Q: What does r²SCAN+SOC give for Au4Pb (#87)?
A: The DOS within ~0.2 eV of E_F is 0.321 states/eV per atom.

Task: estimate the MS2 result for Ag3Al5 (#47).
Answer: DOS within ~0.2 eV of E_F 0.323 states/eV per atom

Q: What does PBEsol+D3(BJ) give for iodine (#139) (under 4 GPa)?
A: The DOS within ~0.2 eV of E_F is 0.444 states/eV per atom and the mean Fermi velocity ⟨v_F⟩ is 13.42 10⁵ m/s.

Task: estimate the HSE06 result for Hf2MoCd (P4/mmm) (on the lattice of Hf2MoIn).
Answer: DOS within ~0.2 eV of E_F 0.473 states/eV per atom and mean Fermi velocity ⟨v_F⟩ 5.170 10⁵ m/s

Task: estimate the r2SCAN result for MgAu5Sn (#123).
Answer: DOS within ~0.2 eV of E_F 0.354 states/eV per atom

Q: What does PBEsol+D3 give for Cu7Ag (#187) (+0.75% (10-10) biaxial strain)?
A: The DOS within ~0.2 eV of E_F is 0.329 states/eV per atom.

Q: What does r2SCAN give for TiFe4Ir (#216) (uniaxially strained by -1.2% along [001]) (remark: doubtful)?
A: The DOS within ~0.2 eV of E_F is 0.848 states/eV per atom, the spin polarization near the Fermi level is -58.65 %, the maximum spin magnetic moment on a single atom is 2.707 μB, the element-resolved orbital moment for the most magnetic element is 0.083 μB, the E_strain is 1.083 meV/atom and the uniaxial stress (tension positive) is -2.344 GPa.

Task: estimate the r²SCAN+SOC result for Ti2MoGe6 (#21) (-1% (001) biaxial strain).
Answer: DOS within ~0.2 eV of E_F 0.311 states/eV per atom, E_strain 3.161 meV/atom and mean in-plane stress (negative in compression) -3.395 GPa

Q: What does optPBE-vdW give for ordered ZrS0.5Te1.5 (#6)?
A: The DOS within ~0.2 eV of E_F is 0.201 states/eV per atom.

Task: estimate the r2SCAN result for WCo2Ni (I-4m2).
Answer: DOS within ~0.2 eV of E_F 0.698 states/eV per atom, mean Fermi velocity ⟨v_F⟩ 2.616 10⁵ m/s, spin polarization near the Fermi level 5.60 % and maximum spin magnetic moment on a single atom 1.461 μB

Q: What does r2SCAN give for RuPd2NiSi4 (#6) (uniaxially strained by +0.5% along [010])?
A: The DOS within ~0.2 eV of E_F is 0.220 states/eV per atom, the E_strain is 0.150 meV/atom and the uniaxial stress (tension positive) is 0.583 GPa.

Task: estimate the PBEsol result for Sr2CdAl7 (#115).
Answer: DOS within ~0.2 eV of E_F 0.224 states/eV per atom

Task: estimate the PBEsol result for Cd3PdGa3Sn2 (#189) (remark: doubtful).
Answer: DOS within ~0.2 eV of E_F 0.382 states/eV per atom

Q: What does PBEsol give for HfNi2Zn (P4/mmm)?
A: The DOS within ~0.2 eV of E_F is 0.637 states/eV per atom, the mean Fermi velocity ⟨v_F⟩ is 4.055 10⁵ m/s, the Voigt–Reuss–Hill shear modulus is 53.62 GPa, the aggregate Young's modulus Y (VRH) is 144.8 GPa, the elastic stiffness coefficient c11 is 196.9 GPa and the elastic stiffness coefficient c12 is 139.0 GPa.

Q: What does r2SCAN give for MnIr2Zn (#225) (remark: not the ground state)?
A: The DOS within ~0.2 eV of E_F is 0.726 states/eV per atom, the mean Fermi velocity ⟨v_F⟩ is 3.216 10⁵ m/s, the spin polarization near the Fermi level is 78.67 % and the maximum spin magnetic moment on a single atom is 3.344 μB.

Q: What does HSE06 give for Hf2VGe2 (#127)?
A: The DOS within ~0.2 eV of E_F is 0.350 states/eV per atom, the elastic stiffness coefficient c11 is -1404 GPa, the elastic stiffness coefficient c12 is 1786 GPa, the elastic stiffness coefficient c13 is 102.9 GPa, the elastic stiffness coefficient c33 is 255.5 GPa and the elastic stiffness coefficient c44 is 124.9 GPa.

Task: estimate the PBEsol result for MnCu4S5 (I-4) (+2% biaxial strain in the (001) plane, other dimensions held).
Answer: DOS within ~0.2 eV of E_F 0.493 states/eV per atom, spin polarization near the Fermi level 34.28 %, maximum spin magnetic moment on a single atom 1.743 μB and mean in-plane stress (negative in compression) 3.602 GPa

Task: estimate the rVV10 result for Cu4Si (#87) (uniaxially strained by +0.5% along [110]).
Answer: DOS within ~0.2 eV of E_F 0.255 states/eV per atom

Q: What does r²SCAN+D3(BJ) give for Ag3Cu4 (#139)?
A: The DOS within ~0.2 eV of E_F is 0.291 states/eV per atom.

Task: estimate the PBEsol result for Fe4PtPd (#216) (uniaxially strained by +2% along [001]).
Answer: DOS within ~0.2 eV of E_F 0.740 states/eV per atom, spin polarization near the Fermi level -5.77 %, maximum spin magnetic moment on a single atom 2.279 μB, magneto-crystalline anisotropy energy per atom (positive values indicate an easy axis) 0.106 meV/atom, magnetocrystalline anisotropy constant K (K > 0 for an easy axis) 1.379 MJ/m³ and element-resolved orbital moment for the most magnetic element 0.037 μB

Task: estimate the LDA result for HfNbSnS6 (#146).
Answer: DOS within ~0.2 eV of E_F 0.242 states/eV per atom

Q: What does PBEsol give for LaCoGa5 (#123)?
A: The DOS within ~0.2 eV of E_F is 0.348 states/eV per atom.

Task: estimate the WC result for MgLa2Co2 (#65) (uniaxially strained by +2.4% along [001]).
Answer: DOS within ~0.2 eV of E_F 1.143 states/eV per atom, spin polarization near the Fermi level -26.82 % and maximum spin magnetic moment on a single atom 0.793 μB

Task: estimate the PBEsol+SOC result for Mn5Rh (#123).
Answer: DOS within ~0.2 eV of E_F 1.502 states/eV per atom, maximum spin magnetic moment on a single atom 3.512 μB and maximum absolute site-resolved orbital moment m_orb 0.016 μB